DFT results

According to DFT (PBEsol), Ge$_{2}$N$_{4}$Si in P2$_{1}$/m (at 12 GPa) has a length of lattice vector a of 7.720 Å, a cell length b of 2.975 Å, a c-axis lattice parameter of 7.755 Å, a crystal density of 4.903 g/cc, a nearest-neighbor distance averaged over all atoms of 1.750 Å and a shortest N–neighbor distance in the first coordination shell of 1.705 Å.
According to DFT (PBEsol), CrMoN$_{2}$ in P3m1 (-0.5% biaxial strain in the (0001) plane) has a DOS within ~0.2 eV of E$_{F}$ of 0.534 states/eV per atom, a total energy per atom referenced to zero strain of 1.116 meV/atom and a mean biaxial stress (tension positive) of -3.828 GPa.